Calculated properties

a regular Si-O bond near the interface of nitrided SiO2 on Si0.75Ge0.25(110) strained to Si, 0.0 Å into the amorphous SiO2 from interface 1, total charge 0, reaction: among the atoms of Si-O + H2, a step that breaks H-H and forms Si-H and O-H
functional: r2SCAN + transition-state theory with a kT/h prefactor
remark: one path at one site in one model; a more direct path may be much lower; not checked against measurements
log10 of the zero-point-corrected forward rate per second (at 125 °C): -9.4
log10 of the zero-point-corrected forward rate per second (at 400 °C): -0.1
log10 of the zero-point-corrected reverse rate per second (at 125 °C): 7.7
log10 of the zero-point-corrected reverse rate per second (at 400 °C): 10.1